Formula; Case; Method; Remark; Result
organosilicate glass (SiCOH) with one methyl group to three Si (modelled as Si30C10O55H30); one NO molecule, at one cell's lowest site, centred 2.87 Å from the nearest atom of the undisturbed glass, closest contact O to H 2.79 Å, at rest; r²SCAN+rVV10; "the glass is a bond-switching model; the search can miss sites where the gas takes an electron or reacts"; "net Bader charge on the molecule -0.01 e; integrated spin density on the molecule divided by the free-molecule value 0.99; bond length r of the molecule 1.166 Å; greatest distance moved by any atom of the glass 0.13 Å; glass strain energy 0.00 eV"
Si₄O₅N₂ with an amorphous structure; one triplet O2 molecule, at one cell's lowest site, centred 2.97 Å from the nearest atom of the undisturbed glass, closest contact O to O 2.94 Å, at rest; r²SCAN+rVV10; "a learned potential made the glass; the search can miss sites where the gas takes an electron or reacts"; "net Bader charge on the molecule -0.02 e; integrated spin density on the molecule divided by the free-molecule value 0.99; bond length r of the molecule 1.225 Å; greatest distance moved by any atom of the glass 0.02 Å; glass strain energy 0.00 eV"
Si₃₂P₄O₇₄ supercell representing PSG with Si/P = 8; one HF molecule, at one cell's lowest site, centred 2.61 Å from the nearest atom of the undisturbed glass, closest contact H to O 1.53 Å, at rest; r²SCAN+rVV10; the glass is a bond-switching model; "net Bader charge on the molecule -0.05 e; bond length r of the molecule 0.976 Å; greatest distance moved by any atom of the glass 0.20 Å; glass strain energy 0.10 eV"
hydrogenated amorphous silicon carbide (SiC:H) with 42% H (modelled as Si40C44H60); one Cl2 molecule, at one cell's lowest site, centred 2.67 Å from the nearest atom of the undisturbed glass, closest contact Cl to H 2.07 Å, at rest; r²SCAN+rVV10; "the glass is a bond-switching model; for the intact gas, which may also react with the glass"; "net Bader charge on the molecule -0.17 e; bond length r of the molecule 2.050 Å; greatest distance moved by any atom of the glass 0.19 Å; glass strain energy 0.06 eV"
HfSiO₄ with an amorphous structure; one H2 molecule, at one cell's lowest site, centred 2.56 Å from the nearest atom of the undisturbed glass, closest contact H to O 2.45 Å, at rest; r²SCAN+rVV10; a learned potential made the glass; "net Bader charge on the molecule 0.02 e; bond length r of the molecule 0.758 Å; greatest distance moved by any atom of the glass 0.06 Å; glass strain energy 0.03 eV"
organosilicate glass (SiCOH) with one methyl group to each Si (modelled as Si22C22O33H66); one triplet O2 molecule, at one cell's lowest site, centred 2.47 Å from the nearest atom of the undisturbed glass, closest contact O to H 2.75 Å, at rest; r²SCAN+rVV10; "the glass is a bond-switching model; the search can miss sites where the gas takes an electron or reacts"; "net Bader charge on the molecule -0.02 e; integrated spin density on the molecule divided by the free-molecule value 0.99; bond length r of the molecule 1.225 Å; greatest distance moved by any atom of the glass 1.71 Å; glass strain energy 0.02 eV"
methylated silica glass (SiCOH) with three Si atoms for every two methyl groups (simulation cell Si₂₇C₁₈O₄₅H₅₄); one NH3 molecule, at one cell's lowest site, centred 2.44 Å from the nearest atom of the undisturbed glass, closest contact H to H 2.39 Å, at rest; r²SCAN+rVV10; the glass is a bond-switching model; "net Bader charge on the molecule 0.02 e; longest intramolecular bond length 1.020 Å; greatest distance moved by any atom of the glass 0.24 Å; glass strain energy 0.03 eV"
borophosphosilicate glass (Si₂₈B₆P₄O₇₅, B:P:Si = 3:2:14); one Cl2 molecule, at one cell's bottleneck, in a ring of 6 Si, 1 B, 1 P and 8 O atoms, centred 1.83 Å from the nearest atom of the undisturbed glass, closest contact Cl to O 2.69 Å, at the transition state; r²SCAN+rVV10; "the glass is a bond-switching model; a lower path may be missing"; "net Bader charge on the molecule 0.02 e; bond length r of the molecule 1.978 Å; greatest distance moved by any atom of the glass 1.37 Å; glass strain energy 1.22 eV"
compacted SiO₂ glass; one N2 molecule, at one cell's lowest site, centred 2.83 Å from the nearest atom of the undisturbed glass, closest contact N to O 2.70 Å, at rest; r²SCAN+rVV10; the glass is a bond-switching model; "net Bader charge on the molecule -0.02 e; bond length r of the molecule 1.112 Å; greatest distance moved by any atom of the glass 0.12 Å; glass strain energy 0.06 eV"
hydrogenated amorphous silicon carbon nitride (SiCN:H) with 21 at.% H (model composition Si₄₆N₃₂C₂₆H₂₈); one HCl molecule, at one cell's bottleneck, in a ring of 11 Si, 5 C and 6 N atoms, centred 1.77 Å from the nearest atom of the undisturbed glass, closest contact H to H 1.42 Å, at the transition state; r²SCAN+rVV10; "the glass is a bond-switching model; for the intact gas, which may also react with the glass"; "net Bader charge on the molecule -0.05 e; bond length r of the molecule 1.314 Å; greatest distance moved by any atom of the glass 0.64 Å; glass strain energy 0.63 eV"
hydrogenated amorphous Si network (H₁₂Si₁₀₈) in which 10% of the atoms are H; one HCl molecule, at one cell's lowest site, centred 2.52 Å from the nearest atom of the undisturbed glass, closest contact Cl to H 2.56 Å, at rest; r²SCAN+rVV10; "a learned potential made the glass; for the intact gas, which may also react with the glass"; "net Bader charge on the molecule -0.06 e; bond length r of the molecule 1.297 Å; greatest distance moved by any atom of the glass 0.09 Å; glass strain energy 0.02 eV"
fluorine-doped silicate glass (SiOF) with 7 at% F (Si₃₆F₈O₆₈ supercell); one H2 molecule, at one cell's bottleneck, in a ring of 8 Si and 8 O atoms, centred 1.83 Å from the nearest atom of the undisturbed glass, closest contact H to F 2.09 Å, at the transition state; r²SCAN+rVV10; the glass is a bond-switching model; "net Bader charge on the molecule 0.02 e; bond length r of the molecule 0.738 Å; greatest distance moved by any atom of the glass 0.60 Å; glass strain energy 0.23 eV"
Al₃O₃N with an amorphous structure; one H2O molecule, at one cell's lowest site, centred 2.11 Å from the nearest atom of the undisturbed glass, closest contact H to O 1.58 Å, at rest; r²SCAN+rVV10; "a learned potential made the glass; for the intact gas, which may also react with the glass"; "net Bader charge on the molecule -0.09 e; longest intramolecular bond length 1.010 Å; greatest distance moved by any atom of the glass 0.31 Å; glass strain energy 0.88 eV"
organosilicate glass (SiCOH) with CH2 as a quarter of its bridges (modelled as Si32C16O48H32); one N2 molecule, at one cell's bottleneck, in a ring of 7 Si and 7 O atoms, centred 2.47 Å from the nearest atom of the undisturbed glass, closest contact N to O 2.69 Å, at the transition state; r²SCAN+rVV10; the glass is a bond-switching model; "net Bader charge on the molecule -0.01 e; bond length r of the molecule 1.112 Å; greatest distance moved by any atom of the glass 0.25 Å; glass strain energy 0.20 eV"
InGaZnO₄ with an amorphous structure; one H2 molecule, at one cell's lowest site, centred 2.14 Å from the nearest atom of the undisturbed glass, closest contact H to O 1.84 Å, at rest; r²SCAN+rVV10; "a learned potential made the glass; for the intact gas, which may also react with the glass; the energy may include a settling of the glass"; "net Bader charge on the molecule -0.01 e; bond length r of the molecule 0.762 Å; greatest distance moved by any atom of the glass 0.40 Å; glass strain energy 0.12 eV"
Nb₂O₅ with an amorphous structure; one H2 molecule, at one cell's lowest site, centred 2.79 Å from the nearest atom of the undisturbed glass, closest contact H to O 2.54 Å, at rest; r²SCAN+rVV10; a learned potential made the glass; "net Bader charge on the molecule 0.00 e; bond length r of the molecule 0.747 Å; greatest distance moved by any atom of the glass 0.05 Å; glass strain energy 0.01 eV"